rhombohedrally stacked 3L-InSe in the AbbA BccB CaaC configuration, stacking listed bottom to top, anions in uppercase by rev-vdW-DF2 with spin-orbit coupling (remark: not checked against measurements) -> VBM relative to the vacuum level above (at 0.15 of the way from Γ to K) -5.678 eV, layer 1 contribution to the VBM (layers counted from the bottom) 26 %, layer 2 contribution to the VBM (layers counted from the bottom) 46 %, layer 3 contribution to the VBM (layers counted from the bottom) 27 %, zone-center conduction-band minimum (CBM) measured from the upper-surface vacuum level -4.980 eV, layer-projected weight of the conduction band minimum (CBM) on layer 1 from the bottom 30 %
clean Si(100)-p(2×2) with buckled dimers, C atom (bonded to 2 H, C and Al; C-C 1.53 Å, C-Al 1.99 Å; one of 2 alike) of intact adsorbed AlEt3, adsorbed at an areal density of 0.85/nm² by r2SCAN+rVV10 (remark: at best metastable, as a reacted form is lower) -> C–H bond length 1.10 Å, height along the surface normal, measured from the adsorbate-free slab's topmost heavy atom 2.9 Å
gaseous Sn(tBu)⁻, triplet, anion of: (tert-butyl)tin by ωB97M-V//ωB97X-D3(BJ) (remark: the singlet is spin-contaminated, so the true gap is probably about twice this) -> S–T gap E_singlet − E_triplet (without ZPVE) 0.17 eV
Si_Hf in the TaN(001)–m-HfO2(001)–TaN(001) capacitor stack, 2.5 Å from the outermost atomic plane of the electrode at interface 1, coordinated by 1 N and 6 O, 7.5×10¹³ cm⁻² by r2SCAN meta-GGA (remark: one site in one model; includes a wider rearrangement of the stack; only its sign was checked against measurements) -> shift in electron barrier height (positive if the EWF increases) 0.06 eV
PhSH adsorbed on Si0.5Ge0.5(100)-(2×1), with one H on each dimer atom, molecularly adsorbed at 0.82 per nm² by ωB97M-V//r2SCAN+rVV10 (remark: not checked against measurements; one random arrangement of the alloy) -> binding energy to the surface (negative if bound) -0.52 eV
C (space group Fd-3m, no. 227), Al substitutional, μ_tot(q = +1) = 2 μB, μ_tot(q = 0) = 1 μB by HSE06 hybrid DFT -> ΔQ (+1/0) 0.41 amu^½ Å, ΔR_max between charge states +1 and 0 0.04 Å
the reaction RuI3* → RuI2* + I* on Ru/Si-terminated CsCl-type RuSi(110) by optB88-vdW//rev-vdW-DF2 (remark: the same calculation in rev-vdW-DF2 missed its lab check) -> E_a from the adsorbed reactant 0.13 eV
gas-phase reaction cyclo[CH2CH2CH2CH2CH2] → cyclo[CH2CH2CH2CHCH] + H2 by transition-state theory on ωB97M(2)//PBE0-D3(BJ) with Lindemann falloff (remark: the same calculation in ωB97M-V missed its lab check on main-group rates) -> log10(k_uni/s⁻¹) at 300 °C, 100 Pa N2 buffer gas -30.5